Computed values

amorphous InGaZnO4 of low density (5.53 g/cm³), Zn atom (bonded to 4 O; 3.69 Å from the defect) at an O vacancy (charge +2; the missing O was bonded to 2 In and 1 Ga; nearest metals In at 2.1 Å, In at 2.5 Å, Ga at 2.6 Å, Ga at 3.2 Å and Zn at 3.6 Å) / r2SCAN (remark: such values missed their lab check; a learned potential made the glass; includes a lasting rearrangement of the glass) / C_Q(⁶⁷Zn): 27.3 MHz / quadrupole asymmetry parameter η: 0.56